Calculated properties

Compound  Space group  Theory  Remark  Excess enthalpy over a mechanical mixture of P21/m BaSrSnS4 and P21/m BaSrHfS4 [meV atom⁻¹]
SnHfSr2Ba2S8  Pm  WC  doubtful: it includes the strain energy of another functional's geometry  0.391